Simulation summary

TaNbSi3C5 in P3m1, at 4.5 GPa | r2SCAN meta-GGA | lattice parameter along the a axis 3.164 Å | c 13.47 Å | crystal density 5.946 g/cm3 | mean nearest-neighbor separation 1.927 Å | minimum first-shell distance around Ta 2.015 Å | longest Ta–X distance (X = first-shell neighbor) 2.135 Å
rhombohedral Co$_2$NiGe$_2$ in R3m, at a pressure of 4 GPa | r2SCAN meta-GGA | lattice parameter along the a axis 3.860 Å | c 13.38 Å | crystal density 9.287 g/cm3 | mean nearest-neighbor separation 2.341 Å | minimum first-shell distance around Co 2.314 Å | longest Co–X distance (X = first-shell neighbor) 3.002 Å